PBEsol gives the band of the umbrella of CH3 bonded to N (2 modes per cell) at the reacting site after the step O-HfCl3* + Me2NNH2 → O-HfCl2(NHNMe2)* + HCl (earlier: HfCl4 binds at O-H and loses Cl as HCl) on hydroxylated (101) face of α-cristobalite SiO2 with 4.9 OH nm⁻² present as single silanols (1.6 nm² surface cell) (remark: such values missed their lab check in r2SCAN+rVV10; the product may have lower forms) a harmonic band position averaged over modes with intensities as weights of 1365 cm⁻¹.